First-principles data

With r²SCAN, we obtain for lutetium tantalum vanadium oxide (Lu16TaV15O64) [I-4m2] a volume of 12.8 Å³/atom.
With r²SCAN, we obtain for zirconium platinum tin silicide (Zr30PtSn18Si5) [R-3m] a volume of 21.3 Å³/atom.
Calculations on Cu2CdSiTe3Se [Cm] with r2SCAN+rVV10 yield a volume of 26.1 Å³/atom.
Calculations on rubidium gold tin selenide (RbAuSnSe3) [P4cc] with r2SCAN+rVV10 yield a volume of 30.0 Å³/atom.
Calculations on Zr4PbC3 [R-3m] with r²SCAN yield a volume of 15.9 Å³/atom.
With r2SCANh, we obtain for Ca32Ti7MoN32 [P1] a volume of 15.7 Å³/atom.
Calculations on gold antimonide (Au7Sb) [Fm-3m] with r²SCAN yield a volume of 18.5 Å³/atom.
With HSE, we obtain for Cu2GaBS4 [I-4] a volume of 16.5 Å³/atom.